Q: What does DD-PBE0 on HSE06 geometries give for Zn on Si's site next to interstitial O in diamond cubic Si (Fd-3m) (charge -1, spin 1/2, about Cs symmetry, nucleus: Si with 4 Si at 2.36 to 2.37 Å, 3.87 Å from the atom with the most spin, mean of 2 alike)?
A: The net spin within the atom's Voronoi cell is 0.027 electrons.

Task: estimate the HSE06 hybrid DFT result for a pair made of a Mg atom occupying a Si lattice site and an interstitial F atom in α-quartz SiO$_2$ (P3$_2$21) (charge -2, spin 1/2, about C1 symmetry, nucleus: F with 1 Si at 1.77 Å and 1 Mg at 2.09 Å, part of the defect, 2.09 Å from the atom with the most spin).
Answer: net spin within the atom's Voronoi cell 0.105 electrons, s-orbital spin population in the atom's PAW sphere 0.002 electrons and site-projected net spin of p character (PAW sphere) 0.101 electrons

Task: estimate the HSE06 hybrid DFT result for a pair made of a B atom occupying a Si lattice site and a P atom occupying a Si lattice site in β-Si$_3$N$_4$ (P6$_3$/m) (charge +1, spin 1/2, about C1 symmetry, nucleus: Si with 4 N at 1.71 to 1.82 Å, 1.82 Å from the atom with the most spin).
Answer: net spin within the atom's Voronoi cell 0.000 electrons, s-orbital spin population in the atom's PAW sphere -0.003 electrons, site-projected net spin of p character (PAW sphere) -0.007 electrons and d-projected spin magnetization within the atom's PAW sphere 0.005 electrons

Q: What does HSE06 hybrid DFT give for a pair made of an interstitial F atom and an interstitial O atom in 4H-SiC (4H polytype, charge 0, spin 1/2, about Cs symmetry, nucleus: Si with 1 O at 1.76 Å and 4 C at 1.83 to 2.22 Å, 2.22 Å from the atom with the most spin) (remark: this charge is never the stable one)?
A: The net spin within the atom's Voronoi cell is 0.022 electrons, the s-orbital spin population in the atom's PAW sphere is -0.003 electrons, the site-projected net spin of p character (PAW sphere) is -0.005 electrons and the d-projected spin magnetization within the atom's PAW sphere is 0.016 electrons.

Q: What does HSE06 hybrid DFT give for a Cu atom occupying a Hf lattice site in m-HfO$_2$ (charge 0, spin 1/2, about C1 symmetry, nucleus: Hf with 7 O at 2.04 to 2.24 Å, 2.09 Å from the atom with the most spin) (remark: a lower, rearranged state exists)?
A: The net spin within the atom's Voronoi cell is -0.008 electrons, the s-orbital spin population in the atom's PAW sphere is -0.001 electrons, the site-projected net spin of p character (PAW sphere) is -0.001 electrons and the d-projected spin magnetization within the atom's PAW sphere is -0.009 electrons.

Q: What does DD-PBE0 on HSE06 geometries give for a pair made of a N-on-O antisite defect and a vacant O site in Si$_2$N$_2$O (Cmc2$_1$) (charge 0, spin 1/2, about Cs symmetry, nucleus: Si with 3 N at 1.75 to 1.77 Å, 3.02 Å from the atom with the most spin, mean of 2 alike)?
A: The net spin within the atom's Voronoi cell is -0.002 electrons.

Task: estimate the PBEsol on HSE06 geometries result for Mn on Ga's site in wurtzite GaN (P63mc) (charge 0, spin 2, about C3v symmetry, nucleus: Ga with 4 N at 1.93 to 1.96 Å, 3.19 Å from the atom with the most spin, mean of 6 alike).
Answer: net spin within the atom's Voronoi cell 0.015 electrons

Task: estimate the HSE06 hybrid DFT result for B on Si's site next to a vacancy of Si in zinc-blende SiGe (F-43m) (an ordered alloy, charge -1, spin 1, about Cs symmetry, nucleus: Ge with 3 Si at 2.42 to 2.43 Å, 3.54 Å from the atom with the most spin, mean of 2 alike).
Answer: net spin within the atom's Voronoi cell 0.330 electrons, s-orbital spin population in the atom's PAW sphere 0.057 electrons, site-projected net spin of p character (PAW sphere) 0.140 electrons and d-projected spin magnetization within the atom's PAW sphere 0.001 electrons